- adsorbate-free cubic-phase TaN(100) with structural distortion, F atom (bonded to C, and to Ta of the surface) of intact adsorbed CHF3, coverage 0.65 per nm²: r²SCAN on r²SCAN+rVV10 geometries (remark: the thin slab distorts; the surface is metastable, as it has a lower form) ground-state Bader charge of F -0.69 e, Bader charge on F in the core-hole state, including the charge of the hole -0.01 e, Bader electrons gained by the adsorbate upon core-hole creation (overestimates the charge transfer) 0.45
- cyclo[C(CH₃)(NCH₃)N(CH₃)SiH] on Ni/Si-terminated NiSi(010) (b < a < c): optB88-vdW//rev-vdW-DF2 (remark: the same calculation in rev-vdW-DF2 missed its lab check; some starts fell apart, so it may be short-lived) E_f (vs. CH₄(g), NH₃(g), SiH₄(g), H₂(g)) 2.54 eV
- amorphous Ga-Zn-O with Ga:Zn = 2:1, O atom (bonded to 3 Ga and 1 Zn; 3.18 Å from the defect) at interstitial H (charge -1; as a hydroxyl; nearest metals Ga at 2.4 Å, Ga at 2.5 Å, Ga at 2.6 Å, Ga at 2.8 Å and Zn at 3.0 Å): r²SCAN (remark: not checked against measurements; a learned potential made the glass; metals trap two of the electrons; includes a lasting rearrangement of the glass; without the cell's charged background, about 0.2 eV higher per unit of positive charge; with the core hole its sign may differ) O 1s BE shift (initial state only) vs. mean O BE of the defect-free film 0.74 eV, defect-induced initial-state shift in the O 1s binding energy of the same atom -0.46 eV
- otherwise clean GaSb(110), reaction Cl* + H* → HCl(g) (recombinative desorption) at two bonded surface atoms (Ga-Cl and Sb-H), 1.58 nm² cell: r²SCAN+rVV10 ZPE correction to Ea -0.09 eV, change in zero-point energy on reaction to the separated products -0.03 eV
- NiAl (nickel monoaluminide) (space group No. 221), random substitution of nickel by fluorine, 6.1 per 100 lattice sites, or 12% of the Ni sites: GGA-PBEsol (remark: many defects may have changed form on relaxing) minimum interatomic distance r_min for F-F pairs 2.21 Å, shortest F–Ni distance 2.34 Å, shortest F–Al distance 1.84 Å, minimum interatomic distance r_min for Ni-Ni pairs 2.60 Å, shortest Ni–Al distance 2.32 Å, minimum interatomic distance r_min for Al-Al pairs 2.69 Å
- WSi₂ (tungsten disilicide) (space group No. 139), vacancy-mediated migration of Sb, on Si's site, paired with a vacancy of Si: r²SCAN antimony Bader net charge in the minimum-energy state -0.10 e, magnetic moment of the antimony atom in the minimum-energy configuration 0 μ_B, defect relaxation volume in the ground state 6.4 Å3, shortest Sb–W interatomic distance in the most stable configuration 2.65 Å, shortest Sb–Si interatomic distance in the most stable configuration 2.79 Å
- amorphous phase of In-Ga-Zn-O with 2:3:1 cation stoichiometry, O atom (neighbours Ga at 1.88 Å (which has 5 O), Ga at 1.88 Å (4 O), In at 2.15 Å (6 O), Zn at 2.33 Å (5 O)), defect-free, quenched sample 6, 1 eV broadening, energy scale calibrated to ZnO's measured peak: r²SCAN with half a core hole (remark: such values missed their lab check; a learned potential made the glass) O K-edge XANES onset energy at σ = 0.25 Mb 533.06 eV, normalized first moment of the O K-edge XAS spectrum over 528–548 eV 538.94 eV, oxygen K-edge absorption peak energy (1st of 2 peaks) 535.4 eV, O K-edge photoabsorption peak location (no. 2 of 2) 537.5 eV
- gaseous CF2CFCF2, name: pentafluoroallyl radical: binary-encounter-Bethe (BEB) theory on G0W0 levels//ωB97X-D3(BJ) (remark: not checked against measurements) total electron-impact ionization cross section at 70 eV 9.97 Å², total electron-impact ionization cross section at 100 eV 10.7 Å², total electron-impact ionization cross section at 200 eV 9.73 Å², total electron-impact ionization cross section at 500 eV 6.41 Å², total electron-impact ionization cross section at 1000 eV 4.08 Å²
- wurtzite aluminum nitride (space group No. 186), Ca_{Al}–V_{N}, charge +1, spin 1/2, about Cs symmetry, nucleus: Al with 3 N at 1.82 to 1.85 Å, with the most spin, mean of 2 alike: HSE06 (remark: the isotropic part lacks core polarization) smallest-magnitude principal value of the ²⁷Al hyperfine tensor 67.9 MHz, aluminum-27 A-tensor principal value ranked second by magnitude 68.4 MHz, principal ²⁷Al hyperfine coupling of largest magnitude 117 MHz
- amorphous phase of In-Ga-Zn-O with 1:3:2 cation stoichiometry, O atom (bonded to 1 In and 2 Ga; to 1 In, 1 Ga and 1 Zn without the defect; 3.33 Å from the defect) at an O vacancy (charge +2; the missing O was bonded to 1 In, 2 Ga and 1 Zn; nearest metals In at 2.0 Å, Ga at 2.3 Å, Zn at 2.4 Å, Ga at 2.4 Å and In at 2.7 Å): r²SCAN (remark: such values missed their lab check; a learned potential made the glass; includes a lasting rearrangement of the glass) nuclear quadrupole coupling constant C_Q of ¹⁷O 4.07 MHz, ηQ 0.06
- aqueous acid attack by H₃O⁺ on cluster-modeled SiO₂ (SiF₃-OSi(OH)₃) with hydrolytic Si-O bond rupture, 1 further explicit water, etchant at 1 mol/L, associative path: LC-ωPBE-D3(BJ)/SMD//B3LYP-D4 (remark: this method missed its lab check; with so few waters the separated reactants lie too high, so the etchant seems too reactive) ΔG of the product complex vs. separated reactants (25 °C) 57.2 kJ mol⁻¹
- substrate-free HfO₂ film with a thickness of 6 cation layers, cut parallel to the (111) plane of the polar Pca21 crystal, polar axis c, 1×2 cell, with 2 × (OH⁻ added on the positive face and H⁺ added on the negative face), doped with 1 Si for Hf per 90 Å² cell, dopants in the outermost cation layer at the polarization's positive face: r²SCAN+rVV10 (remark: not checked against measurements; sensitive to the arrangement of H) doping-induced change in the vacuum level difference (positive polar surface minus negative polar surface) 0.20 eV
- 6-layer stack of BN in Ab Bc Ca Bc Ca Ab stacking, sites lettered from the bottom, anions in capitals: HSE06 on r²SCAN+rVV10 geometries (remark: not checked against measurements) valence-band maximum (VBM) at K vs. vacuum above the slab -6.280 eV, wavefunction weight on layer 1 from the bottom at the valence band edge Ev 100 %, wavefunction weight on layer 2 from the bottom at the valence band edge Ev 0.00 %, wavefunction weight on layer 3 from the bottom at the valence band edge Ev 0.00 %, wavefunction weight on layer 4 from the bottom at the valence band edge Ev 0.00 %, wavefunction weight on layer 5 from the bottom at the valence band edge Ev 0.00 %
- Mo diffusion in bulk fcc Rh: r²SCAN (remark: this method missed its lab check) migration energy of the Mo–vacancy pair on Rh sites 2.20 eV
- TiN (space group Fm-3m), cleavage through a sheet of S on N sites in the (100) plane, 2.79 S per nm² or 1 per 4 primitive cells of the plane, neutral cell, cut between atomic planes 2.12 Å apart, with Ti and N outermost on both sides: r²SCAN (remark: not checked against measurements) E_seg per S atom (bulk → relaxed cleavage surface, negative values weaken cohesion) -3.56 eV, relaxed (W_sep − W_sep,pure)/W_sep,pure -53.9 %, relaxed cleavage energy (sum over both faces) 1.363 J/m2
- amorphous In-Ga-Zn oxide (In:Ga:Zn = 1:2:1), O atom (bonded to 2 Ga and 1 Zn; 3.68 Å from the defect) at an O vacancy holding two H (charge +2; as one H on metal and a hydroxyl; the missing O was bonded to 2 Ga and 1 Zn; nearest metals Ga at 1.6 Å, Zn at 2.7 Å, Ga at 2.8 Å, Ga at 2.8 Å and Ga at 3.1 Å): r²SCAN (remark: such values missed their lab check; a learned potential made the glass) nuclear quadrupole coupling constant C_Q of ¹⁷O 5.03 MHz, ηQ 0.65